Computed values

We ran DFT-PBEsol on trigonal HfTiVN₃ [P3m1] (+0.8% biaxial strain in the (0001) plane) and found that its calculated band gap is 0.0 eV.
When Ne (solid, Fm-3m) is measured, the band gap is 21.69 eV (0 K). We ran r²SCAN+D3(BJ) on cubic neon [Pm3̄n] and found that its calculated band gap is 13.0 eV.
We ran hybrid DFT (HSE06) on MgCdSe2 [R3m] (-2.4% uniaxial strain along [0001]) and found that its calculated band gap is 2.3 eV.
We ran hybrid DFT (HSE06) on Au2CdSnSeSTe2 [Cm] and found that its calculated band gap is 0.5 eV.
When tetragonal MgInBr₂Cl [P4/mmm] (+2% uniaxial strain along [110]) is calculated with LDA (VWN), the calculated band gap is 2.6 eV.
We ran hybrid DFT (HSE06) on SrSnSSe [P4/mmm] and found that its calculated band gap is 0.4 eV.
When monoclinic Tl₂HfZrS₄Cl₂ [Pm] is calculated with r²SCAN+SOC, the calculated band gap is 1.5 eV.
We ran hybrid DFT (HSE06) on hexagonal Ti₃Ir₂Si₃ [P6̄2m] and found that its calculated band gap is 0.0 eV.
Experimentally, ZnMoO4 (wolframite, P2/c) has a band gap of 3.22 eV. When tetragonal zinc molybdate [I4₁/a] is calculated with B1WC, the calculated band gap is 3.0 eV.
We ran r²SCAN+SOC on GeSi7 [Cm] and found that its calculated band gap is 0.7 eV.
We ran HISS on trigonal YSc₃C₂S₂ [P3m1] (remark: doubtful) and found that its calculated band gap is 0.8 eV.
We ran vdW-DF3-opt2 on trigonal HfPt₂Se₅Te [P3m1] (-1.6% biaxial strain in the (0001) plane) and found that its calculated band gap is 0.0 eV.